DFT results

Compound, Space group, System, Method, Result
TlAlS2, C2/m, (20-1) surface, r²SCAN, ionization potential (semilocal DFT) 6.03 eV; semi-local DFT electron affinity (EA) 3.15 eV
NiSi3As, "P-3m1, No. 164", compare: mixture, BEEF-vdW against the same mixture, reaction energy for formation from competing phases with the BEEF-vdW functional 36 meV atom⁻¹